DFT results

zinc-blende gallium mononitride, (110) facet, 9.5 Å film by LDA (remark: doubtful: it includes the strain energy of another functional's geometry) → surface energy 2.12 J/m²
In3PAsSb (Imm2), (100) surface, 6.5 Å film by PBEsol → surface energy 0.56 J/m²
rock-salt lithium fluoride, (110) facet, 9.9 Å film by SevenNet-0 (machine-learned potential) → surface energy 0.68 J/m²; vs experimental value: LiF (Fm-3m): surface energy 0.34 J/m² (single crystal, solid-vapour)
GeSi2C2Sn (#156), (11-20) facet, 5.3 Å film by PBEsol (remark: doubtful: it includes the strain energy of another functional's geometry) → surface energy 1.07 J/m²
YGaPb (#189), (10-10) facet, 6.6 Å film by SevenNet-0 (machine-learned potential) → surface energy 0.75 J/m²
Ti2NbCN2 (Immm), (001) surface, 13.7 Å film by PBEsol → surface energy 2.69 J/m²
Cd2Zn3S3Se2 (R3m), (11-20) surface, 7.9 Å film by PET-OMat-S (machine-learned potential) → surface energy 0.24 J/m²
Ru2Rh (Cmcm), (001) surface, 8.5 Å film by PBEsol → surface energy 2.84 J/m²
CrNi3 (I4/mmm), (100) surface, 3.5 Å film by MEAM (force field) (remark: not the ground state) → surface energy 1.92 J/m²
NiFe (#12), (100) facet, 12.3 Å film by EAM (force field) → surface energy 1.55 J/m²
MgCuO2 (#31), (100) facet, 5.0 Å film by PBE (remark: doubtful: it includes the strain energy of another functional's geometry) → surface energy 1.14 J/m²
InGa4P5 (#160), (11-20) facet, 3.9 Å film by LAK (remark: doubtful: it includes the strain energy of another functional's geometry) → surface energy 0.63 J/m²
SnSiO4 (#113), (100) facet, 6.7 Å film by PBEsol → surface energy 1.07 J/m²
ScNbB2 (#31), (100) facet, 7.9 Å film by PBE → surface energy 2.48 J/m²
BiCuSeO (#129), (100) facet, 3.9 Å film by LDA (remark: doubtful: it includes the strain energy of another functional's geometry) → surface energy 0.54 J/m²
FePtPd2Ni2 (#5), (100) facet, 4.3 Å film by MACE-MPA-0 (machine-learned potential) → surface energy 1.45 J/m²
HfTiSi2 (Pmc21), (010) surface, 15.4 Å film by PBE → surface energy 2.36 J/m²
manganese disulphide (MnS2) (#227), (001) facet, 7.0 Å film by SevenNet-0 (machine-learned potential) → surface energy 0.33 J/m²
ScCoTe (#216), (110) facet, 8.6 Å film by PET-OMat-S (machine-learned potential) → surface energy 1.08 J/m²
Hf3TiCN3 (#99), (110) facet, 11.3 Å film by PBE → surface energy 1.44 J/m²
CoNiSbI (#156), (11-20) facet, 5.9 Å film by PBEsol → surface energy 0.66 J/m²
HfNbCrN3 (#156), (11-20) facet, 9.5 Å film by PBE (remark: doubtful) → surface energy 2.12 J/m²
nickel diarsenide (NiAs2) (#225), (110) facet, 8.3 Å film by LDA → surface energy 0.90 J/m²
Al5P4As (Imm2), (100) surface, 7.8 Å film by PET-OMAD-S (machine-learned potential) → surface energy 0.96 J/m²